DFT results

When Mg₂CdHgTe₃Se (space group #1) is calculated with PET-OMAD-S (machine-learned potential), the shear modulus (Hill average) is 10.69 GPa, the Young's modulus (Hill average) is 29.34 GPa, the highest zone-centre vibration of the computed cell is 270.5 cm⁻¹, the energy of mixing from Mg2CdHgTe4 and Mg2CdHgSe4 in the I-4 structure is 5.799 meV/atom, the Poisson's ratio (Hill average) is 0.372 and the longitudinal speed of sound in a polycrystal is 3.143 km/s. We ran BLYP on a Rb-for-Sr substitution (Rb(Sr)) (10-fold site) in Sr₃TiO₅ (space group #140) (1 out of 12) (remark: doubtful) and found that its theoretical widest gap near the Fermi level is 3.463 eV. When a (110)-oriented TaAu₄ surface (space group #139) (6.2-Å-thick slab) is calculated with HSE06, the work function is 4.66 eV. When a Zn-for-In substitution (Zn(In)) in LaCuIn (space group #157) (1 out of 9) is calculated with HSE06, the density of states within about 0.4 eV of the Fermi level is 0.541 states/eV per atom. When InAlGa2P3Sb (space group Pm) is calculated with PET-OMAD-S (machine-learned potential), the longitudinal speed of sound in a polycrystal is 4.991 km/s, the transverse speed of sound in a polycrystal is 2.723 km/s and the elastic Debye temperature is 315.7 K. When a neutral vacancy on the Sn sublattice (V(Sn)) (site 1 of 4) in MgLa₂Sn₉ (space group #123) (24 atoms per supercell) is calculated with HSE06 (remark: doubtful), the density of states within about 0.4 eV of the Fermi level is 0.484 states/eV per atom. When a neutral interstitial N atom (Nᵢ) in CaRu₆P₄ (space group #187) (33 atoms per supercell) is calculated with LAK, the density of states within about 0.4 eV of the Fermi level is 0.492 states/eV per atom. When a (111)-oriented Y₆Al₂O surface (space group #225) (5.5-Å-thick slab) is calculated with HISS, the work function is 3.84 eV. We ran evGW@r²SCAN on Cs₂NaLi₃As₂ (space group #6) and found that its theoretical widest gap near the Fermi level is 1.425 eV and its theoretical gap between filled and empty levels is 1.425 eV. When Ba₄Ir₂AlGa (space group #6) is calculated with PBEsol, the density of states within about 0.4 eV of the Fermi level is 0.927 states/eV per atom and the energy of mixing from Ba2IrAl and Ba2IrGa in the R3m structure is -0.785 meV/atom. We ran HISS on a (001)-oriented MnPt₆Ni₅ surface (space group #10) (12.9-Å-thick slab) and found that its theoretical band gap is 0.00 eV. We ran PBEsol+D3 on a neutral vacancy on the Cs sublattice (V(Cs)) in CsK₃Au₂Sb₂ (space group #6) (32 atoms per supercell) (remark: doubtful: the moment doesn't fit the electron count, so bands are partly filled on this k-mesh) and found that its net spin moment of the cell is 0.667 μB and its largest spin moment on one atom is 0.105 μB. We ran HSE06 on a (110)-oriented Ga₂GeSe surface (space group #122) (10.1-Å-thick slab) and found that its theoretical smallest direct gap is 1.413 eV. We ran MS2 on Al6AsP5 (space group R3) and found that its formation energy is -0.73 eV/atom. We ran AM05 on a neutral Hf vacancy in HfZr3N (space group Pm-3m) (40-atom cell) and found that its density of states within about 0.4 eV of the Fermi level is 0.857 states/eV per atom. When a (010)-oriented Sr₂FeTaO₆ surface (space group #14) (5.6-Å-thick slab) is calculated with MACE-MPA-0 (machine-learned potential) (remark: not the ground state), the surface energy is 0.91 J/m2.